According to transition-state theory on ωB97M-V//r2SCAN+rVV10, the reaction O-H* + ZnEt2 → O-ZnEt* + C2H6 (first ligand exchange) on monoclinic HfO<sub>2</sub>(001) with a bridging hydroxyl coverage of 7.6 OH/nm² (1.06 nm² surface cell) (remark: r2SCAN+rVV10 missed its lab check on barriers) has a log10 of the reaction rate per free site in s⁻¹ from the gas at 1 Torr and 300 °C of 4.3, a log10 of the reaction rate per free site in s⁻¹ from the gas at 1 Torr and 400 °C of 3.6, a log10(k/s⁻¹) from the adsorbed state at 100 °C of 4.0, a log10(k/s⁻¹) from the adsorbed state at 200 °C of 5.8, a log10(k/s⁻¹) from the adsorbed state at 300 °C of 7.0 and a log10(k/s⁻¹) from the adsorbed state at 400 °C of 7.8.
According to r2SCAN+rVV10, one Xe atom in hydrogenated amorphous carbon (a-C:H) with 36% H (modelled as C96H54) (at one cell's lowest site, centred 2.94 Å from the nearest atom of the undisturbed glass, closest contact Xe to H 2.96 Å, at rest) (remark: the glass is a bond-switching model) has a Bader charge on Xe of 0.03 e, a max. glass-atom displacement of 0.03 angstrom and a glass deformation energy E<sub>def</sub> of 0.00 eV.
At the scalar-relativistic Hartree-Fock level, an isolated pair of neutral V and Sr atoms (lowest electronic state found, relative to the separate atoms) (remark: not checked against measurements) shows an interaction energy ΔE<sub>int</sub> at 0.25 Å of 9185.8 eV, an interaction energy ΔE<sub>int</sub> at 0.3 Å of 6064.4 eV, an interaction energy ΔE<sub>int</sub> at 0.35 Å of 4152.0 eV, an interaction energy ΔE<sub>int</sub> at 0.4 Å of 2844.2 eV, an interaction energy ΔE<sub>int</sub> at 0.45 Å of 2022.0 eV and an interaction energy ΔE<sub>int</sub> at 0.5 Å of 1489.1 eV.
According to DFT (LDA), α-PbO2-type TiO2 with 1 Y for Ti and 1 Ta for Ti in 16 formula units (lowest arrangement found, stress-free) (remark: the same calculation in r2SCAN+rVV10 missed its lab check; the rutile cell can't hold a distortion that may lower it; these methods wrongly put other TiO2 phases below rutile; the α-PbO2-type cell's phonons weren't tested) has an E<sub>rel</sub> (rutile reference) of -52.3 meV per formula unit.
According to ωB97M-V//ωB97X-D3(BJ), an intermediate of the gas-phase ligand exchange RhCl(PF3)2 + AlH(CH3)2 → RhH(PF3)2 + Al(CH3)2Cl (singlet, with both the old and the new bonds) (remark: not checked against measurements) has a relative enthalpy ΔH at 298 K (isolated reactants taken as zero) of -245.7 kJ mol⁻¹.
According to LAK on r2SCAN geometries, an H atom (of a hydroxyl; nearest O at 0.969 and 2.38 Å; its O has Ga at 1.85 Å (which has 4 O), Ga at 1.94 Å (5 O)) at interstitial H (charge -1; as a hydroxyl; nearest metals Ga at 2.4 Å, Ga at 2.4 Å, Ga at 2.8 Å, Ga at 3.0 Å and Ga at 3.3 Å) in amorphous Ga2O3 (remark: such values missed their lab check, which had only other elements; a learned potential made the glass; metals trap two of the electrons, and in HSE06 such forms are almost never as stable as charge +1; includes a lasting rearrangement of the glass) has a C_Q(²H) of 0.286 MHz and an EFG asymmetry parameter η of 0.08.
At the harmonic transition-state theory on rev-vdW-DF2 level, the reaction CH3NH2* → CH2NH2* + H* on Si-terminated NiSi2(111) (remark: this method missed its lab check on barriers) shows a log10 of the forward rate coefficient in s⁻¹ at 200 °C of -6.6, a log10 of the forward rate coefficient in s⁻¹ at 300 °C of -3.1, a log10 of the forward rate coefficient in s⁻¹ at 400 °C of -0.6, a log10 of the reverse rate constant in s⁻¹ at 300 °C, per site at unit coverages of -1.4 and a log10 of the reactive uptake coefficient per gas-surface collision at T = 300 °C of -10.9.
According to rev-vdW-DF2, the (101) surface of Rh<sub>2</sub>Si [Pnma, #62] (outer planes as cut: Rh/Rh/Si/Rh at depths of 0.0/0.2/0.5/0.8 Å, axes: 5.5 × 3.9 × 7.4 Å) (remark: not checked against measurements) has a vacuum work function of 4.97 eV.